compound & system & functional & remark & Zn 2p3/2 BE (vs. E$_{vac}$ of the adsorbate-free surface, one-point calibration to experiment) [eV] \\
\hline
fluorinated wurtzite ZnO(10$\bar{1}$0) with 11.9 F per nm² & surface Zn atom (bonded to 2 F and 2 O, and to Cl of the adsorbate; 1.3 Å below the adsorbate-free surface's top heavy atom) beside reacted TiCl4 (split into Cl3Ti (on F, O and Zn) and Cl (on Zn)), adsorbate coverage of 0.75 per nm² & HSE06 ΔSCF on r2SCAN+rVV10 geometries & its lab check passed, but had no case like this; the surface is metastable, as it has a lower form; its calibration, in a metal, may not carry over; other products may be lower & 1028.80 \\
amorphous InGaZnO$_{4}$ surface with OH at an areal density of 6.9 nm⁻² & surface Zn atom (bonded to 4 O; 2.6 Å below the adsorbate-free surface's top heavy atom) beside intact adsorbed HF, adsorbate coverage of 0.86 per nm² & HSE06 ΔSCF on r2SCAN+rVV10 geometries & its lab check passed, but had no case like this; one small patch, and a learned potential made the glass; the surface is metastable, as it has a lower form; its calibration, in a metal, may not carry over; at best metastable, as a reacted form is lower; a bond of the surface opens & 1026.16 \\